{"formula": "fluorinated m-HfO₂(1̄11) (18.3 F/nm²)", "case": "one impact of a neutral 50 eV Kr atom, normal incidence, impact parameter 1.14 Å to F (1.0 Å above the top) and 1.30 Å to Hf (0.5 Å below the top), slab at 0 K", "xc": "r2SCAN molecular dynamics", "remark": "one trajectory, not a mean", "max. Kr depth relative to the highest host atom (positive below, negative above) [Å]": 0.33, "closest-approach distance r_min of the projectile to any fluorine atom [Å]": 1.76, "closest-approach distance r_min of the projectile to any hafnium atom [Å]": 1.86, "closest-approach distance r_min of the projectile to any oxygen atom [Å]": 2.02, "maximum E_recoil over all O atoms of the slab [eV]": 1.56, "maximum E_recoil over all Hf atoms of the slab [eV]": 6.25}